Calculated properties

SiHCl3(ads) on NbSi2(10-12) with Si termination by rev-vdW-DF2 (remark: some starts fell apart, so it may be short-lived) → largest Cl-Si bond length inside the adsorbate 2.05 Å, adsorbate Si–H bond length 1.48 Å